BiO$_{9}$V$_{3}$ (C222$_{1}$), (010) slab, 2 O termination above 2 V, from the bulk band edges by r2SCAN => EA 6.20 eV
AgCd$_{2}$GaS$_{4}$ (I-42m), (001) slab, half a layer of Cd termination above 2 S by r2SCAN => shift of the outer Cd atoms toward the vacuum, relative to the slab midplane -1.24 Å
Ge$_{2}$LaRh (Cmcm), (131) slab, Rh termination above Ge by r2SCAN => shift of the outer Rh atoms toward the vacuum, relative to the slab midplane -0.64 Å
LaMg$_{4}$Pd (Pmma), (001) slab, La termination above 2 Mg by r2SCAN => work function 2.78 eV
β-gallium oxide (C2/m), Mg$_{Ga}$-Fe$_{Ga}$ associate by PBE0 => binding energy (positive if bound) for Fe$_{Ga}$ (q = +1) + Mg$_{Ga}$ (q = 0) → (Fe$_{Ga}$-Mg$_{Ga}$) (q = +1) 0.43 eV, binding energy (positive if bound) for Fe$_{Ga}$ (q = 0) + Mg$_{Ga}$ (q = 0) → (Fe$_{Ga}$-Mg$_{Ga}$) (q = 0) 0.43 eV, binding energy (positive if bound) for Fe$_{Ga}$ (q = 0) + Mg$_{Ga}$ (q = -1) → (Fe$_{Ga}$-Mg$_{Ga}$) (q = -1) 0.04 eV
ferroelectric orthorhombic hafnium oxide, point defect As$_{i}$, optimal growth conditions for forming the defect by r2SCAN with HSE06 band edges => defect formation energy of the -2 charge state for E$_{F}$ at the valence band edge 15.47 eV, defect formation energy of the -3 charge state for E$_{F}$ at the valence band edge 19.01 eV
beta-Mo$_{2}$NdO$_{8}$Rb, point defect Zr$_{Nd}$ by r2SCAN with HSE06 band edges (remark: further charges may be stable) => zero-phonon line for hole capture in charge state 0 4.32 eV, d$_{FC}$ (hole capture, initial charge state 0) 0.54 eV, ⟨ħω⟩ (h⁺ capture, initial q = 0) 65 meV, classical barrier height E$_{b}$ for nonradiative h⁺ capture at q = 0 6.55 eV, PL peak position for radiative hole capture by the 0 charge state 3.77 eV, emission bandwidth at 300 K for hole capture by a center of charge 0 0.48 eV
B$_{12}$BeC$_{2}$ (R-3m), (10-14) slab, 3 B termination above 3 B and C, from the bulk band edges by r2SCAN => ionisation energy 5.61 eV
La$_{3}$Se$_{6}$Y$_{2}$ (R-3m) by r2SCAN+rVV10 => calculated band gap of the monolayer 0.00 eV
Al$_{4}$Au$_{3}$Ca$_{2}$Ga (P-4m2), (112) slab, AuAl termination above Ca$_{2}$AuGaAl$_{2}$ by r2SCAN => work function 3.98 eV
calcium metagermanate (P-1) by r2SCAN with HSE06 band edges => p-type limit of E$_{F}$ − E$_{V}$ 1.62 eV, n-type pinning energy below the conduction band minimum 0.61 eV
tetragonal Cr$_{5}$Si$_{3}$, dilute point defect B$_{Si}$ by r2SCAN (remark: with a chemical potential of -0.35 eV for the replaced atom) => solution energy E$_{sol}$ (elemental solute reference) -0.23 eV
Nb5N6 (P63/mcm), dilute Al solute by r2SCAN (remark: it replaces Nb; with a chemical potential of -1.92 eV for the replaced atom) => solution energy E$_{sol}$ (elemental solute reference) -2.26 eV
ordered Ba$_{0.5}$Sr$_{0.5}$O (R-3m), point defect Cl$_{O}$ by HSE06 => (+1/0) level relative to the valence band maximum 4.00 eV, (+1/0) level's depth below the conduction band minimum 0.00 eV
AgBHg$_{2}$Se$_{4}$ (I-4), (102) slab, Se termination above AgHg$_{2}$BSe$_{2}$, from the bulk band edges by HSE06 => EA 5.06 eV
Co$_{3}$Ga$_{2}$Mn (Cmmm), (110) slab, half a layer of Co termination above Ga, Co and Mn by r2SCAN => directionally averaged tensile surface stress 1.4 N/m